Simulation summary

Compound  System  Functional  Remark  Result
thermal ALD of TiN on N/Ti-terminated TiN(100) using TiBr4 and then N2H4  doses: 10 Pa for 2 s then 100 Pa for 10 s, with 5 s purges  a mean-field microkinetic model on optB88-vdW//rev-vdW-DF2 (worse than guessing on published processes)  this model missed its lab check; the model lacks some of a nitride's states, so a lack of growth may be false; no growth of TiN; that may be false, as this functional puts deposition too far uphill  net N atom uptake per ALD cycle at 400 °C 0.00 atoms/nm²; net Ti atom uptake per ALD cycle at 400 °C 0.00 atoms/nm²
thermal ALD of TaN on N-terminated ε-TaN(10-11) from TaCl5, then (CH3)3CNH2  doses: 10 Pa for 2 s then 100 Pa for 10 s, with 5 s purges  a mean-field microkinetic model on rev-vdW-DF2 (worse than guessing on published processes)  this model missed its lab check; the model lacks some of a nitride's states, so a lack of growth may be false; no growth of TaN, with solid C favoured; that may be false, as this functional puts deposition too far uphill; not yet steady  net N atom uptake per ALD cycle at 200 °C 0.00 atoms/nm²; net Ta atom uptake per ALD cycle at 200 °C 0.00 atoms/nm²